DFT results

crystal & symmetry & case & functional & remark & result \\
\hline
the gas-phase ligand exchange Ti(CH3)2Cp2 + SiH3N(CH3)2 → Ti(N(CH3)2)(CH3)Cp2 + SiH3CH3 & - & - & transition-state theory with Eckart tunneling on PBE0-D3(BJ)//ωB97X-D3(BJ) & not checked against measurements & log10 k_HPL at 100 °C (k in cm³/molecule/s) -40.6; log10 k_HPL at 200 °C (k in cm³/molecule/s) -35.9; log10 k_HPL at 300 °C (k in cm³/molecule/s) -32.7; log10 k_HPL at 400 °C (k in cm³/molecule/s) -30.5 \\
amorphous Ni60Nb40 with one added Ga atom & - & relaxed from the largest voids, site-averaged & r²SCAN & a learned potential made the glass & Bader charge of Ga at the transition state of the easiest hop -0.11 e; QTAIM atomic volume of Ga at the saddle point of the hop with the smallest migration barrier 13.6 Å3; magnetic moment of Ga at the saddle point of the lowest-barrier hop 0 Bohr magnetons; nearest-neighbor distance of Ga at the saddle point of the lowest-barrier hop 2.26 Å \\
rhombohedral perovskite AlLaO3 & - & Co_Al center, total magnetic moment 3 μB for q = -1 and 2 μB for q = -2 & HISS & such values missed their lab check & reorganization energy in charge state -1, from the optimized geometry of charge state -2 1.05 eV; Huang–Rhys factor S for relaxation in charge state -1 from the geometry of charge state -2 25; accepting-mode phonon energy ħΩ for charge state -1, along the -1/-2 configuration coordinate 35 meV; reorganization energy in charge state -2, from the optimized geometry of charge state -1 1.01 eV; Huang–Rhys factor S for relaxation in charge state -2 from the geometry of charge state -1 24; accepting-mode phonon energy ħΩ for charge state -2, along the -1/-2 configuration coordinate 34 meV \\
wurtzite AlN & P63mc & Be on Al's site next to Ge on Al's site, charge +1, C1 symmetry, local vibrational mode: the only one, in a phonon gap & r²SCAN & its lab check passed, but had no case like this & vibrational frequency in the harmonic approximation 595 cm^-1 \\